DFT-r2SCAN run on corundum (Al2O3), (01-15) slab finished: E_surf = 2.3 J/m2; vs experiment: Al2O3 (R-3c): mean surface energy = 1 J/m² (from equilibrium with liquid nickel, sessile drop)